Simulation summary

crystal, space group, case, method, remark, result
Si3N4 on Si(001), -, Si atom (bonded to 4 Si at 2.35 to 2.42 Å; 2.3 Å from the defect's centre; 7.8 Å into the Si from the other interface) at a Si vacancy (charge -1; spin moment 1 μB; 9.3 Å into the Si from the interface) in a stack, HSE06 ΔSCF, atoms' shifts narrowly missed their lab check; one small model of the interface; the mean of any spin-split line; the frozen core made Si's shifts 12% too large in test molecules, core-level Si 2p binding-energy shift (relative to the mean line inside the Si without the defect) -0.34 eV
nitrogen-containing SiO₂ on the ±(0001) surfaces of 4H-SiC, -, Si atom (bonded to 1 H at 1.80 Å and 3 C at 1.81 Å; bonded to the added H; 3.8 Å into the 4H-SiC from the interface at the Si face (0001) of 4H-SiC) at interstitial H (charge +1; 2.0 Å into the 4H-SiC from the interface at the Si face (0001) of 4H-SiC) in a stack, r2SCAN ΔSCF on HSE06 geometries, atoms' shifts narrowly missed their lab check; one small model of the interface; the frozen core made Si's shifts 12% too large in test molecules, core-level Si 2p binding-energy shift (relative to the mean line inside the 4H-SiC without the defect) 1.22 eV
SiO₂/Si(001) interface, -, Si atom (bonded to 3 Si at 2.28 to 2.33 Å; 2.7 Å from the defect's centre; 2.2 Å into the Si from the interface) at C on Si's site with added H (charge -1; 3.8 Å into the Si from the interface) in a stack, PBEsol ΔSCF on HSE06 geometries, atoms' shifts narrowly missed their lab check; one small model of the interface; the frozen core made Si's shifts 12% too large in test molecules, core-level Si 2p binding-energy shift (relative to the same atom without the defect) -1.46 eV; initial-state part of the Si 2p shift (relative to the same atom without the defect) -1.32 eV; final-state (screening) part of the Si 2p shift (relative to the same atom without the defect) -0.14 eV
amorphous SiO2 between Ru(0001) electrodes with 1.1 more O per nm², -, Si atom (bonded to 3 O at 1.63 to 1.66 Å and 1 Si at 2.51 Å; 1.4 Å from the defect's centre; 4.8 Å into the amorphous SiO2 from the electrode's outer plane) at an O vacancy (3.8 Å into the amorphous SiO2 from the electrode's outer plane) in a stack, r2SCAN ΔSCF, atoms' shifts narrowly missed their lab check; one small model of the interface; the frozen core made Si's shifts 12% too large in test molecules, core-level Si 2p binding-energy shift (relative to the same atom without the defect) -1.00 eV
Hf₀.₅Zr₀.₅O₂/SiO₂ gate stack on Si(001), -, Si atom (bonded to 3 Si at 2.39 to 2.44 Å; 0.0 Å from the defect's centre; 0.2 Å into the Si from the Si/SiO2 interface at the channel's upper face) at a Si dangling bond (backed by three Si) (charge -1; 0.2 Å into the Si from the Si/SiO2 interface at the channel's upper face) in a stack, PBEsol ΔSCF on HSE06 geometries, atoms' shifts narrowly missed their lab check; one small model of the interface; the frozen core made Si's shifts 12% too large in test molecules, core-level Si 2p binding-energy shift (relative to the mean line inside the Si without the defect) -1.05 eV; initial-state part of the Si 2p shift (relative to the mean line inside the Si without the defect) -1.00 eV; final-state (screening) part of the Si 2p shift (relative to the mean line inside the Si without the defect) -0.05 eV
SiO2 on Si0.75Ge0.25(001) strained to Si, -, Si atom (bonded to 2 Si at 2.34 to 2.36 Å and 1 Ge at 2.49 Å; 2.1 Å from the defect's centre; 7.8 Å into the Si0.75Ge0.25 from the interface) at a Si vacancy (charge -1; spin moment 1 μB; 8.9 Å into the Si0.75Ge0.25 from the interface) in a stack, PBEsol ΔSCF on HSE06 geometries, atoms' shifts narrowly missed their lab check; one small model of the interface; the alloy is an ordered stand-in; the mean of any spin-split line; the frozen core made Si's shifts 12% too large in test molecules, core-level Si 2p binding-energy shift (relative to the same atom without the defect) -0.53 eV
amorphous SiO₂ with a monoclinic HfO₂(001) overlayer, -, Si atom (bonded to 3 O at 1.62 to 1.65 Å and 1 Si at 2.32 Å; 1.3 Å from the defect's centre; 5.2 Å into the amorphous SiO2 from the interface) at an O vacancy (charge 0; 6.2 Å into the amorphous SiO2 from the interface) in a stack, HSE06 ΔSCF, atoms' shifts narrowly missed their lab check; one small model of the interface; the frozen core made Si's shifts 12% too large in test molecules, core-level Si 2p binding-energy shift (relative to the mean line inside the amorphous SiO2 without the defect) -0.86 eV
alpha-Al2O3, R-3c, "La on Al's site next to Si on Al's site, charge -1, atom: Si with 3 O at 1.69 to 1.72 Å, part of the defect", PBEsol ΔSCF on r2SCAN geometries, such values missed their lab check; the frozen core may make Si's shifts 10 to 20% too large, core-level Si 2p binding-energy shift (relative to Si on Al's site at charge +1) -3.33 eV